RuCo2Ni [No. 8] by DFT (LDA) -> magnetization M 0.6 μ_B/atom
TlCrO2Cl2 [Pmm2], spins alternating (010) planes by r2SCAN+rVV10 -> magnetization M 0.0 μ_B/atom